{"formula": "PF3-precovered Ir(111) (2.9 PF3 per nm²) with adsorbed CH3O", "case": "1.03 nm² cell", "xc": "rev-vdW-DF2", "shortest O–Ir bond length between adsorbate and surface [angstrom]": 2.15, "largest C-H bond length inside the adsorbate [angstrom]": 1.11, "d_C–O of the adsorbed species [angstrom]": 1.44}